Crystal  Space group  System  Theory  Remark  Result
Ag  Fm-3m  +0.75% biaxial strain in the (001) plane  SCC-DFTB (tight binding)  doubtful: the k-mesh, or the interpolation on it, may be too coarse  E_strained − E_unstrained -0.558 meV atom⁻¹; avg. in-plane stress (+ = tension) -0.243 GPa
delafossite silver indium oxide  R-3m  biaxial ε∥ = +1.2%, (0001) plane  DFT (PBEsol)  -  E_strained − E_unstrained 2.302 meV atom⁻¹; avg. in-plane stress (+ = tension) 2.226 GPa
B2 cobalt aluminide  -  biaxial ε∥ = +0.8%, (001) plane  PET-OMat-S (machine-learned potential)  -  E_strained − E_unstrained 1.168 meV atom⁻¹; avg. in-plane stress (+ = tension) 2.049 GPa
cubic boron arsenide  F-43m  -2.25% [110] uniaxial strain  PET-MAD-S 1.6 (machine-learned potential)  -  E_strained − E_unstrained 6.494 meV atom⁻¹; uniaxial stress (tension positive) -6.839 GPa
boron nitride  F-43m  +3% equibiaxial strain in (110), other strain components zero  PET-OMat-S (machine-learned potential)  -  E_strained − E_unstrained 31.05 meV atom⁻¹; avg. in-plane stress (+ = tension) 26.26 GPa
ZrPtGe  F-43m  -2% [110] uniaxial strain  PW91  -  E_strained − E_unstrained 4.057 meV atom⁻¹; uniaxial stress (tension positive) -3.205 GPa
3C-silicon carbide  F-43m  -3% [001] uniaxial strain  PET-OMAD-S (machine-learned potential)  -  E_strained − E_unstrained 8.390 meV atom⁻¹; uniaxial stress (tension positive) -8.466 GPa
cristobalite-type boron phosphate  I-4  +1.5% equibiaxial strain in (110), other strain components zero  PBEsol+D3  -  E_strained − E_unstrained 2.889 meV atom⁻¹; avg. in-plane stress (+ = tension) 2.993 GPa